Calculated properties

Within GW (G0W0 from HSE06), AsSe (P-3m1) is found to have a QP weight at the VBM of 0.78 and a Z factor at the conduction band edge of 0.78. La4O4Se3 (Amm2) was studied in GW (G0W0 from r²SCAN), where its QP weight at the VBM equals 0.76 and its Z factor at the conduction band edge equals 0.77. Within GW (G0W0 from r²SCAN), Ag6MgF8 (R-3) is found to have a QP weight at the VBM of 0.74 and a Z factor at the conduction band edge of 0.81. BiRhSe (P213) was studied in GW (G0W0 from r²SCAN), where its QP weight at the VBM equals 0.76 and its Z factor at the conduction band edge equals 0.74. Within GW (G0W0 from HSE06), CuInSeS (Cc) is found to have a QP weight at the VBM of 0.74 and a Z factor at the conduction band edge of 0.80. VBO4 (I-4) was studied in GW (G0W0 from r²SCAN), where its QP weight at the VBM equals 0.73 and its Z factor at the conduction band edge equals 0.72. Within GW (G0W0 from HSE06), Ag2HgSnSe2S2 (C2) is found to have a QP weight at the VBM of 0.75 and a Z factor at the conduction band edge of 0.78. Ag2CuPTe4 (I-4) was studied in GW (G0W0 from HSE06), where its QP weight at the VBM equals 0.75 and its Z factor at the conduction band edge equals 0.76. Within GW (G0W0 from r²SCAN), Cs3AuO (P63/mmc) is found to have a QP weight at the VBM of 0.66, a Z factor at the conduction band edge of 0.80, a computed E_gap with SO coupling of 2.50 eV and a computed minimum direct band gap with spin-orbit coupling of 2.50 eV. full-Heusler Fe2TiSi was studied in GW (G0W0 from r²SCAN), where its QP weight at the VBM equals 0.72 and its Z factor at the conduction band edge equals 0.67. Within GW (G0W0 from r²SCAN), Sr3InRhO6 (R-3c) is found to have a QP weight at the VBM of 0.75 and a Z factor at the conduction band edge of 0.82. CuSiAsS (R3m) was studied in GW (G0W0 from r²SCAN), where its QP weight at the VBM equals 0.72 and its Z factor at the conduction band edge equals 0.77. stannite CuZn2GaSe4 was studied in GW (G0W0 from r²SCAN), where its QP weight at the VBM equals 0.72 and its Z factor at the conduction band edge equals 0.79. SrYCuSe3 (Cmcm) was studied in GW (G0W0 from r²SCAN), where its QP weight at the VBM equals 0.74 and its Z factor at the conduction band edge equals 0.79. Within GW (G0W0 from r²SCAN), Cu2BeGeS4 (I-42m) is found to have a QP weight at the VBM of 0.71 and a Z factor at the conduction band edge of 0.75. Within GW (G0W0 from r²SCAN), Cu2MgSiSe2S2 (Fmm2) is found to have a QP weight at the VBM of 0.71 and a Z factor at the conduction band edge of 0.79.